Computed values

crystal  space group  method  remark  result
orthorhombic TcZr3  Immm, orthorhombic  r2SCAN meta-GGA  -  energy of formation -0.23 eV per atom
KMnScS3  Cmcm  HSE06 hybrid DFT  -  calculated least direct gap 2.81 eV
monoclinic C6H8CoO4  C2/c, monoclinic  r2SCAN+rVV10  -  shear modulus 16.0 GPa; Young's modulus 41.8 GPa; Poisson ratio 0.31; density 2.00 g/cm³; hydrostatic bulk modulus 33.2 GPa; universal anisotropy index 2.2
orthorhombic Pd5PtZr2  Pbam, orthorhombic  r2SCAN meta-GGA  -  colour CIELAB (L*) 83; colour CIELAB (a*) 0.00; colour CIELAB (b*) -3; colour CIELAB (C*) 3
tetragonal ordered Ta0.625Nb0.375  P4/mmm, tetragonal  r2SCAN meta-GGA  -  permittivity at 633 nm (ε1) -3.0; permittivity at 633 nm (ε2) 9.0
orthorhombic As2CsNaPd  Cmcm, orthorhombic  r2SCAN+rVV10  -  electrons per atom (filled shells, Cs 5p) 6.0; band centre from the valence band top (filled shells, Cs 5p) -9.37 eV; electrons per atom (filled shells, Pd 4d) 9.3; band centre from the valence band top (filled shells, Pd 4d) -2.74 eV; electrons per atom (filled shells, As 4s) 1.7; band centre from the valence band top (filled shells, As 4s) -10.69 eV
CrAt3  R-3  r2SCAN+rVV10  -  net moment 0.75 μB per atom
monoclinic AsBrF6Rb2  C2/m, monoclinic  r2SCAN shifted to the HSE06 gap  -  refractive index at long wavelengths 1.48; electronic permittivity 2.20; refractive index at 589 nm 1.50; birefringence at long wavelengths 0.015; birefringence at 589 nm 0.016; Abbe number 50
orthorhombic Ir6PtW5  Immm, orthorhombic  r2SCAN meta-GGA  -  energy of formation -0.26 eV per atom
orthorhombic Al4MgY  Immm, orthorhombic  r2SCAN meta-GGA  -  electrons per atom (filled shells, Y 4d) 2.5; band centre from the Fermi level (filled shells, Y 4d) -2.05 eV; electrons per atom (filled shells, Al 3p) 2.4; band centre from the Fermi level (filled shells, Al 3p) -3.04 eV
hexagonal FSb3Y5  P6_3/mcm, hexagonal  r2SCAN meta-GGA  -  volume 24.2 Å³ per atom
triclinic BaCuO8Se2  P-1, triclinic  r2SCAN+U  -  electrons per atom (filled shells, O 2p) 4.9; band centre from the valence band top (filled shells, O 2p) -2.56 eV
tetragonal Ag2Cu  I4/mmm, tetragonal  r2SCAN meta-GGA  metallic, and in good metals electrons carry most of the heat  bulk over shear modulus 3.76; longitudinal sound speed 3.94 km/s; transverse sound speed 1.75 km/s; mean sound speed 1.97 km/s; Debye temperature 236 K; minimum lattice thermal conductivity 0.67 W/(m K)
hexagonal GaHfPt  P-62m, hexagonal  r2SCAN meta-GGA  -  interband ε2 (3 eV) 16; interband ε2 (5 eV) 11
monoclinic Au2Ba3In4  C2/m, monoclinic  r2SCAN meta-GGA  -  plasma frequency 2.62 eV; rms Fermi velocity 3.46 ×10⁵ m/s; resistivity times mean free path 28.5 ×10⁻¹⁶ Ω m²; lowest plasma frequency 1.99 eV; highest plasma frequency 3.40 eV; resistivity times mean free path along best axis 17.8 ×10⁻¹⁶ Ω m²
TiNiSi-type CoMnSi  -  r2SCAN meta-GGA  -  unscreened plasma energy of free electrons 3.06 eV; least unscreened plasma energy over polarisations 2.82 eV; lowest plasmon 20.87 eV; sunlight absorbed by an opaque piece 46 %; daylight through a 10 nm film 19 %; width of hyperbolic range 0.00 eV
monoclinic CoPtS4  P2/m, monoclinic  r2SCAN+rVV10  -  states at Fermi level with spin-orbit coupling 0.24 per eV per atom; cohesive energy with spin-orbit coupling 4.19 eV/atom
Y2Ir3PtAl4  P-4m2  r2SCAN meta-GGA  -  resistivity times mean free path along worst axis 21.8 ×10⁻¹⁶ Ω m²
orthorhombic EuLa2Pb3Pt3  Amm2, orthorhombic  r2SCAN meta-GGA  -  states at Fermi level with spin-orbit coupling 0.55 per eV per atom
tetragonal Ca2Pd4SbSn3  P-4m2, tetragonal  r2SCAN meta-GGA  -  interband ε2 (0.5 eV) 53; interband ε2 (0.75 eV) 49; interband ε2 (1 eV) 48; interband ε2 (1.25 eV) 25; interband ε2 (1.5 eV) 16; interband ε2 (2 eV) 9.0
monoclinic Mo7Nb3  C2/m, monoclinic  r2SCAN meta-GGA  -  resistivity times mean free path along worst axis 8.34 ×10⁻¹⁶ Ω m²
tetragonal Ir2MnNi  P4/mmm, tetragonal  r2SCAN meta-GGA  -  shear modulus 145 GPa; Young's modulus 367 GPa; Poisson ratio 0.27; density 16 g/cm³; hydrostatic bulk modulus 263 GPa; universal anisotropy index 0.74
tetragonal Al3Mn2Pd  P4/mmm, tetragonal  r2SCAN meta-GGA  -  bulk modulus 104 GPa
tetragonal AuO2Rb2  I4/mmm, tetragonal  r2SCAN+rVV10  -  gap slope with pressure -11.1 meV/GPa; calculated gap slope with log volume 0.34 eV; calculated least direct gap slope with log volume 0.03 eV; log moment slope with log volume 0.23; hydrostatic bulk modulus 30.8 GPa